amorphous InGaZnO4 (cooled at 3 K/ps), O atom (bonded to 2 In and 1 Ga; to 2 In, 1 Ga and 1 Zn without the defect; 3.67 Å from the defect) at interstitial H (charge +1; as a hydroxyl; nearest metals Zn at 2.3 Å, Ga at 2.4 Å, In at 2.5 Å, In at 2.8 Å and Zn at 3.0 Å)
functional: DFT-r2SCAN
remark: not checked against measurements; a learned potential made the glass; includes a lasting rearrangement of the glass; without the cell's charged background, about 0.2 eV higher per unit of positive charge; with the core hole its sign may differ
O 1s BE shift (initial state only) vs. mean O BE of the defect-free film: -0.31 eV
ΔE_B(O 1s, initial state) with respect to the same site in the defect-free cell: 0.08 eV

amorphous Ga2O3, O atom (bonded to 3 Ga; 3.76 Å from the defect) at interstitial H (charge -1; as a hydroxyl; nearest metals Ga at 2.5 Å, Ga at 2.5 Å, Ga at 2.8 Å, Ga at 3.0 Å and Ga at 3.0 Å)
functional: DFT-r2SCAN
remark: not checked against measurements; a learned potential made the glass; metals trap two of the electrons, and in HSE06 such forms are almost never as stable as charge +1; includes a lasting rearrangement of the glass; without the cell's charged background, about 0.2 eV higher per unit of positive charge; with the core hole its sign may differ
O 1s BE shift (initial state only) vs. mean O BE of the defect-free film: -1.06 eV
ΔE_B(O 1s, initial state) with respect to the same site in the defect-free cell: -0.45 eV

amorphous gallium-zinc oxide (1:2 Ga:Zn), O atom (bonded to 1 Ga and 3 Zn; 3.39 Å from the defect) at an O vacancy (charge +2; the missing O was bonded to 4 Zn; nearest metals Zn at 2.2 Å, Zn at 2.6 Å, Zn at 3.0 Å, Ga at 3.1 Å and Zn at 3.2 Å)
functional: DFT-r2SCAN
remark: not checked against measurements; a learned potential made the glass; without the cell's charged background, about 0.2 eV higher per unit of positive charge; with the core hole its sign may differ
O 1s BE shift (initial state only) vs. mean O BE of the defect-free film: -0.06 eV
ΔE_B(O 1s, initial state) with respect to the same site in the defect-free cell: 0.08 eV

amorphous indium-gallium oxide (1:1 In:Ga), O atom (bonded to 3 In and 1 Ga; 3.08 Å from the defect) at an O vacancy (charge 0; the missing O was bonded to 3 In; nearest metals In at 1.8 Å, In at 2.0 Å, In at 2.0 Å, Ga at 3.2 Å and In at 3.6 Å)
functional: DFT-r2SCAN
remark: not checked against measurements; a learned potential made the glass; with the core hole its sign may differ
O 1s BE shift (initial state only) vs. mean O BE of the defect-free film: 0.03 eV
ΔE_B(O 1s, initial state) with respect to the same site in the defect-free cell: -0.02 eV